First-principles data

SiSn in Imm2, +2.4% biaxial strain in the (001) plane, other dimensions held
functional: PW91
energy relative to the unstrained structure: 12.03 meV/atom
direction-averaged in-plane stress σip (positive for tension): 2.652 GPa

niobium iron antimonide half-Heusler, under uniaxial strain of +3% in the [001] direction
functional: GGA-PBEsol
energy relative to the unstrained structure: 13.01 meV/atom
uniaxial stress (tension positive): 7.977 GPa

Al₂CoZr₆ in P-62m, No. 189, +4.5% strain along [11-20], no Poisson relaxation
functional: EAM (force field)
remark: doubtful: it relaxed to a cell whose proportions differ from the given one's by over 8%
energy relative to the unstrained structure: 15.26 meV/atom
uniaxial stress (tension positive): 4.999 GPa

Al₃Ni₉C in P4/mmm, No. 123, +1.2% isotropic strain within the (001) plane
functional: PET-OMat-S (machine-learned potential)
energy relative to the unstrained structure: 2.218 meV/atom
direction-averaged in-plane stress σip (positive for tension): 2.650 GPa

ordered In₀.₂Ga₀.₄Al₀.₄As in Cm, No. 8, +1% isotropic strain within the (001) plane
functional: PET-OMAD-S (machine-learned potential)
energy relative to the unstrained structure: 1.597 meV/atom
direction-averaged in-plane stress σip (positive for tension): 1.052 GPa

c-boron nitride, +1.5% isotropic strain within the (111) plane
functional: GFN1-xTB (tight binding)
energy relative to the unstrained structure: 8.354 meV/atom
direction-averaged in-plane stress σip (positive for tension): 14.67 GPa

Ta (tantalum) in Im-3m, No. 229, under uniaxial strain of +1.6% in the [110] direction
functional: EAM (force field)
energy relative to the unstrained structure: 2.881 meV/atom
uniaxial stress (tension positive): 3.281 GPa

WSSe in Pm, No. 6, -1.2% isotropic strain within the (001) plane
functional: GFN1-xTB (tight binding)
energy relative to the unstrained structure: 3.588 meV/atom
direction-averaged in-plane stress σip (positive for tension): -2.751 GPa

ordered Sn₀.₅GeSi₁.₅N₄ in Pm, No. 6, under uniaxial strain of -1% in the [010] direction
functional: GGA-PBE
energy relative to the unstrained structure: 1.488 meV/atom
uniaxial stress (tension positive): -3.787 GPa

SnSe₂ (tin diselenide), sheet, uniaxial strain εyy = -1.2%, y in-plane and ⊥ shortest lattice vector
functional: WC
energy relative to the unstrained structure: 1.273 meV/atom
2D uniaxial stress σ (positive in tension): -0.746 N/m

Si₂As₃PO₁₄ in P1, No. 1, +2% equibiaxial strain in (001), other strain components zero
functional: GGA-PBEsol
remark: doubtful
energy relative to the unstrained structure: 8.172 meV/atom

Rb₂SiF₆ (rubidium hexafluorosilicate) in Fm-3m, No. 225, +1% strain along [111], no Poisson relaxation
functional: GGA-PBEsol
energy relative to the unstrained structure: 0.112 meV/atom
uniaxial stress (tension positive): 0.369 GPa